First-principles data

| Formula | Symmetry | Case | Functional | Result |
|---|---|---|---|---|
| Ba₃Au₃Ag₂ | No. 11 | point defect Pd_Ag, 1 in 8 | PET-MAD-S 1.6 (machine-learned potential) | substitution energy -0.56 eV |
| LaZrPd₂(1 1 0) surface | No. 123 | 4.7 Å film | TM | DOS within ~0.2 eV of EF 1.279 states/eV per atom |